Computed values

Calculations on a rubidium-on-yttrium antisite defect (RbY) in RbYS<sub>2</sub> (R-3m) (in the growth that favours it most) with r2SCAN+rVV10 with HSE06 band edges (remark: further charges may be stable) yield a ΔH<sub>f</sub> (E<sub>F</sub> = E<sub>VBM</sub> + E<sub>g</sub>/2) of 1.40 eV. With r2SCAN with HSE06 band edges, we obtain for Pm on Ca's site in Ca5Ge3O11 (P-1) (site 2i at 0.29 0.7 0.0, in the growth that favours it most) (remark: further charges may be stable) a ΔH<sub>f</sub> (E<sub>F</sub> = E<sub>VBM</sub> + E<sub>g</sub>/2) of -0.92 eV. Calculations on F on Te's site in trigonal Te (P3121) (in the growth that favours it most) with r2SCAN+rVV10 with HSE06 band edges yield a ΔH<sub>f</sub> (E<sub>F</sub> = E<sub>VBM</sub> + E<sub>g</sub>/2) of 1.09 eV. With r2SCAN with HSE06 band edges, we obtain for strontium at the silver position (SrAg) in AgCoO<sub>2</sub> (P6<sub>3</sub>/mmc) (site 2a at 0 0 0, in the growth that favours it most) (remark: further charges may be stable) a ΔH<sub>f</sub> (E<sub>F</sub> = E<sub>VBM</sub> + E<sub>g</sub>/2) of 3.42 eV. Calculations on the oxygen vacancy (VO) in CeHf<sub>3</sub>O<sub>8</sub> (P-1) (site 2i at 0.07 0.98 0.62, in the growth that favours it most) with r2SCAN with HSE06 band edges (remark: further charges may be stable) yield a ΔH<sub>f</sub> (E<sub>F</sub> = E<sub>VBM</sub> + E<sub>g</sub>/2) of -0.86 eV. With r2SCAN+rVV10 with HSE06 band edges, we obtain for the selenium vacancy (VSe) in Cu<sub>2</sub>InGaTe<sub>2</sub>Se<sub>2</sub> (C2) (in the growth that favours it most) a ΔH<sub>f</sub> (E<sub>F</sub> = E<sub>VBM</sub> + E<sub>g</sub>/2) of 1.48 eV. With r2SCAN with HSE06 band edges, we obtain for magnesium at the sodium position (MgNa) in RbNaZn<sub>2</sub>P<sub>2</sub> (P-3m1) (in the growth that favours it most) (remark: further charges may be stable) a ΔH<sub>f</sub> (E<sub>F</sub> = E<sub>VBM</sub> + E<sub>g</sub>/2) of 0.74 eV. Calculations on O vacancy in CaBi2Ta2O9 (Cmc21) (site 4a at 0 0.33 0.43, in the growth that favours it most) with r2SCAN with HSE06 band edges (remark: further charges may be stable) yield a ΔH<sub>f</sub> (E<sub>F</sub> = E<sub>VBM</sub> + E<sub>g</sub>/2) of 0.82 eV.